Within MACE-MPA-0 (machine-learned potential), Zn2Hg3S2Te3 in Cm, no. 8 is found to have a formation energy per atom of -0.31 eV/atom.
Within MACE-MPA-0 (machine-learned potential), GaAlBi2 in Aem2, no. 39 is found to have a formation energy per atom of 0.04 eV/atom.
LiCdSeH in R-3m, no. 166 was studied in r2SCAN, where its formation energy per atom equals -0.56 eV/atom.
Within r²SCAN+rVV10, Mn2GeBr6 in P-31m, no. 162 (P-31m ordered phase, 33% dissimilar pairs) is found to have a formation energy per atom of -1.21 eV/atom.
LiMnSbO in Pmma, no. 51 was studied in PBEsol, where its formation energy per atom equals -1.04 eV/atom.
MnFePtNi in Imm2, no. 44 was studied in HSE06 (remark: doubtful: it relaxed to a cell whose proportions differ from the given one's by over 8%), where its formation energy per atom equals -0.38 eV/atom.
TaIr in Pm-3m, no. 221 was studied in rSCAN (remark: doubtful: it includes the strain energy of another functional's geometry), where its formation energy per atom equals -0.28 eV/atom.
Within rSCAN, Mg2Cu2PAs in P-6m2, no. 187 is found to have a formation energy per atom of -0.40 eV/atom.
In3Sc2P5 in R-3m, no. 166 was studied in PBEsol, where its formation energy per atom equals -0.52 eV/atom.
Within LDA, Rb3NbSeTe3 in R3m, no. 160 is found to have a formation energy per atom of -0.83 eV/atom.
Within RPA@r²SCAN, InGeP in R3m, no. 160 is found to have a formation energy per atom of 0.07 eV/atom.
Ba2GaO4 in I4/mmm, no. 139 was studied in SCAN+rVV10, where its formation energy per atom equals -2.49 eV/atom.
iron disilicide in Fm-3m, no. 225 was studied in OFR2, where its formation energy per atom equals -0.22 eV/atom. When FeSi2 (Cmce) is measured, the formation enthalpy is -18.6 kcal/mol (298 K).
CaNb2S6 in C2/m, no. 12 was studied in r2SCAN, where its formation energy per atom equals -1.25 eV/atom.
Hf2C in P-3m1, no. 164 was studied in RPA@r²SCAN, where its formation energy per atom equals -0.68 eV/atom.
Ta8Ru in I4/mmm was studied in PBEsol, where its formation energy per atom equals -0.13 eV/atom.
Ti4PbSiN2 in P-6m2, no. 187 was studied in WC (remark: doubtful: it includes the strain energy of another functional's geometry), where its formation energy per atom equals -1.16 eV/atom.
Cs2AgPbBr5Cl in I4mm, no. 107 was studied in LAK (remark: doubtful: it includes the strain energy of another functional's geometry), where its formation energy per atom equals -1.50 eV/atom.
Within PBEsol, NaSr2Fe2N3 in Cc is found to have a formation energy per atom of -0.54 eV/atom.
Within WC, CdHgZn2S4 in I-42m, no. 121 (remark: doubtful: it includes the strain energy of another functional's geometry) is found to have a formation energy per atom of -0.60 eV/atom.
CoPtF6 in P-31c was studied in r²SCAN+rVV10 (remark: doubtful: it includes the strain energy of another functional's geometry), where its formation energy per atom equals -1.85 eV/atom.
Within r2SCAN, Sc3As2Se in C2/c, no. 15 is found to have a formation energy per atom of -1.74 eV/atom.
CoOBr in Pmmn, no. 59 was studied in r²SCAN+rVV10, where its formation energy per atom equals -0.98 eV/atom.
Within MS0, Al7P2As3Bi2 in R3m, no. 160 (remark: doubtful: it includes the strain energy of another functional's geometry) is found to have a formation energy per atom of -0.42 eV/atom.
Within mBEEF, In3NSb2 in Cm, no. 8 (remark: doubtful: it includes the strain energy of another functional's geometry) is found to have a formation energy per atom of 0.24 eV/atom.
Within r2SCAN, ScAuGa in C2/m is found to have a formation energy per atom of -0.78 eV/atom.
Within MACE-MPA-0 (machine-learned potential), MgBeMn2Te4 in R3m (remark: not the ground state) is found to have a formation energy per atom of -0.33 eV/atom.
Within r2SCAN, UNiAs2 in P4/nmm, no. 129 (remark: not the ground state; doubtful: it includes the strain energy of another functional's geometry) is found to have a formation energy per atom of -0.73 eV/atom.
Nb2Pt2GeSi in Pmc21, no. 26 was studied in r2SCAN, where its formation energy per atom equals -0.73 eV/atom.
Cu4In3Sn3 in P3m1 was studied in PBEsol, where its formation energy per atom equals -0.02 eV/atom.
Within PBEsol, AlGaSSe2 in Pmm2, no. 25 is found to have a formation energy per atom of -0.71 eV/atom.
cubic perovskite rubidium cadmium trifluoride was studied in PBEsol, where its formation energy per atom equals -2.43 eV/atom.